Calculated properties

crystal  symmetry  case  functional  result
cubic AlSb  #216  substitutional Te on the Sb site at the Al-core 30° Shockley partial, Burgers vector 1/6⟨112⟩, line along ⟨110⟩, glide plane (111), core structure: glide set, with its core atoms paired along the line, one defect per 17.5 Å of line  r²SCAN  Te nearest-neighbour distance at the dislocation core (q = +1) 2.72 Å; q_Löwdin(Te) at the dislocation core, defect charge q = +1 0.13 e; distance of the lowest-energy site from the dislocation core centre, charge state +1 3.1 Å; percentage excess in Voronoi volume, in the pristine core, at its preferred site in charge state +1 -0.2 %
cubic GaSb  #216  substitutional Te on the Sb site at the Ga-core 30° Shockley partial, Burgers vector 1/6⟨112⟩, line along ⟨110⟩, glide plane (111), core structure: glide set, with its core atoms paired along the line, one defect per 17.3 Å of line  r²SCAN  nearest-neighbor distance of Te in bulk, q = +1 2.76 Å; q_Löwdin(Te), bulk, defect charge +1 0.28 e